Calculated properties

Calculations on a Ti atom occupying an Al lattice site (Ti<sub>Al</sub>) in aluminum nitride (AlN) (spin-polarized, total moment 0 μB at charge state +1 and 1 μB at charge state 0) with DD-r2SCAN (remark: such barriers missed their lab check, and real ones can be far lower) yield a Marcus barrier for electron capture in charge state +1 of 0.90 eV and a Marcus barrier for hole capture in charge state 0 of 2.49 eV. With DD-r2SCAN, we obtain for a Mn atom occupying a Ti lattice site (Mn<sub>Ti</sub>) in anatase (titania) (spin-polarized, total moment 2 μB at charge state +1 and 3 μB at charge state 0) (remark: the same atoms are lower as another defect; the spin is unsure; may be a broken-symmetry spin state; from an extrapolated curve; such barriers missed their lab check, and real ones can be far lower) a Marcus barrier for electron capture in charge state +1 of 0.61 eV. With r2SCAN meta-GGA, we obtain for the B–Mg complex (B<sub>Si</sub>–Mg<sub>Si</sub>) in 4H-silicon carbide (both defects at cubic (k) sites of the Si sublattice, net magnetic moment 2 μB when the charge is +1 and 3 μB when it is 0) (remark: the spin is unsure; a lower electronic state was found; one charge would lose its carrier to a band; from an extrapolated curve; such barriers missed their lab check, and real ones can be far lower) a Marcus barrier for hole capture in charge state 0 of 0.11 eV. With r2SCAN meta-GGA, we obtain for an interstitial Ni atom (Ni<sub>i</sub>) in alpha-aluminum oxide (spin-polarized, total moment 2 μB at charge state +2 and 1 μB at charge state +1) (remark: such barriers missed their lab check, and real ones can be far lower) a Marcus barrier for electron capture in charge state +2 of 0.56 eV, a hole capture barrier E<sub>b</sub> (classical, CCD, initial charge state q = +1) of 1.01 eV and a Marcus barrier for hole capture in charge state +1 of 0.93 eV. With HISS, we obtain for S on As's site next to a vacancy of Ga in zinc-blende GaAs (F-43m) (net spin 1 μB at charge -1 and 0 μB at charge -2) (remark: the carrier changes its orbital on the way; such barriers missed their lab check, and real ones can be far lower) a Marcus barrier for electron capture in charge state -1 of 0.41 eV and a Marcus barrier for hole capture in charge state -2 of 0.12 eV. Calculations on a Pt atom occupying a Zr lattice site (Pt<sub>Zr</sub>) in baddeleyite (zirconium dioxide) (spin-polarized, total moment 0 μB at charge state 0 and 1 μB at charge state -1) with DD-r2SCAN (remark: one charge is never the lowest (negative U); such barriers missed their lab check, and real ones can be far lower) yield a Marcus barrier for electron capture in charge state 0 of 0.13 eV. Calculations on the vacancy–H complex (V<sub>Hf</sub>–H<sub>i</sub>) in monoclinic hafnia (net magnetization 0 μB (q = +1), 1 μB (q = 0), metastable geometry for q = 0) with DD-r2SCAN (remark: a lower electronic state was found; the carrier changes its orbital on the way; one vibration describes it poorly; such barriers missed their lab check, and real ones can be far lower) yield a Marcus barrier for electron capture in charge state +1 of 0.13 eV. With r2SCAN meta-GGA, we obtain for an oxygen–zirconium divacancy (V<sub>O</sub>–V<sub>Zr</sub>) in ordered Hf<sub>0.5</sub>Zr<sub>0.5</sub>O<sub>2</sub> (#7) (1Hf+2Zr-coordinated O site (mean 2.11 Å), net spin polarization 0 μB in the 0 charge state and 1 μB in the -1 charge state) (remark: one charge is never the lowest (negative U); the carrier changes its orbital on the way; the host also self-traps holes; from an extrapolated curve; such barriers missed their lab check, and real ones can be far lower) a Marcus barrier for hole capture in charge state -1 of 0.72 eV. Calculations on a vanadium atom occupying a La lattice site in A-lanthana (spin-polarized, total moment 1 μB at charge state +1 and 2 μB at charge state 0) with DD-r2SCAN (remark: the host also self-traps holes; such barriers missed their lab check, and real ones can be far lower) yield a Marcus barrier for hole capture in charge state 0 of 0.56 eV. Calculations on substitutional Zr (Zr<sub>C</sub>) in diamond (carbon) (spin-polarized, total moment 1 μB at charge state +1 and 0 μB at charge state 0) with HSE06 hybrid DFT (remark: such barriers missed their lab check, and real ones can be far lower) yield a Marcus barrier for hole capture in charge state 0 of 0.03 eV. Calculations on the Al–Li complex (Al<sub>Ga</sub>–Li<sub>Ga</sub>) in gallium(III) nitride (GaN) (spin-polarized, total moment 2 μB at charge state 0 and 1 μB at charge state -1) with HISS (remark: such barriers missed their lab check, and real ones can be far lower) yield a Marcus barrier for electron capture in charge state 0 of 1.54 eV and a Marcus barrier for hole capture in charge state -1 of 0.01 eV. Calculations on the Al–Pt complex (Al<sub>Si</sub>–Pt<sub>Si</sub>) in silicon (Si) (spin-polarized, total moment 1 μB at charge state 0 and 0 μB at charge state -1) with HSE06 hybrid DFT (remark: the spin is unsure; such barriers missed their lab check, and real ones can be far lower) yield a Marcus barrier for electron capture in charge state 0 of 0.19 eV and a Marcus barrier for hole capture in charge state -1 of 0.33 eV. With HSE06 hybrid DFT, we obtain for the Hf–vacancy complex (Hf<sub>Ga</sub>–V<sub>Ga</sub>) in beta-gallium(III) oxide (#12) (at Ga sites with 4 O neighbors (average 1.84 Å) and 4 O neighbors (average 1.84 Å), spin moment 1 μB in the -1 charge state and 0 μB in the -2 charge state, with the -1 charge state in a metastable structure) (remark: it has rearranged away from the named sites; one charge is never the lowest (negative U); the carrier changes its orbital on the way; the host also self-traps holes; such barriers missed their lab check, and real ones can be far lower) a Marcus barrier for hole capture in charge state -2 of 0.01 eV. With HSE06 hybrid DFT, we obtain for an oxygen divacancy (V<sub>O</sub>–V<sub>O</sub>) in alpha-quartz silicon dioxide (net magnetization 1 μB (q = +1), 0 μB (q = 0), metastable geometry for q = +1) (remark: one charge is never the lowest (negative U); the carrier changes its orbital on the way; such barriers missed their lab check, and real ones can be far lower) a Marcus barrier for hole capture in charge state 0 of 0.01 eV. With DD-r2SCAN, we obtain for the Al–vacancy complex (Al<sub>Si</sub>–V<sub>N</sub>) in beta-silicon nitride (#176) (N site in a shell of 3 Si, mean radius 1.73 Å, charge states +2 and +1 with net moments of 0 μB and 1 μB respectively) (remark: one charge is never the lowest (negative U); such barriers missed their lab check, and real ones can be far lower) a Marcus barrier for electron capture in charge state +2 of 1.08 eV, a hole capture barrier E<sub>b</sub> (classical, CCD, initial charge state q = +1) of 0.00 eV and a Marcus barrier for hole capture in charge state +1 of 0.00 eV. Calculations on Re on In's site in bixbyite In2O3 (Ia-3) (on the In site with 6 O neighbours at a mean 2.19 Å, net spin 1 μB at charge +3 and 2 μB at charge +2) with HSE06 hybrid DFT (remark: the host also self-traps holes; such barriers missed their lab check, and real ones can be far lower) yield a Marcus barrier for hole capture in charge state +2 of 0.08 eV.